Compound  System  Functional  Remark  Result
H-terminated Si(001)-(2×1)  band of the twist of SiH2 bonded to two Si (2 modes per cell) at the reacting site before the step H* + H* → H2(g) (with one atom from each of two neighbouring top atoms that aren't dimerised (SiH-H and SiH-H); each site atom also has an outer H), 2.4 nm² per periodic cell  rev-vdW-DF2  not checked against measurements  per-cell infrared absorption intensity for light polarized normal to the surface 0.0 km/mol
gaseous Al(NMe2)  name: (dimethylamido)aluminium  ωB97M-V without VV10//ωB97X-D3(BJ)  -  total dipole moment 0.97 D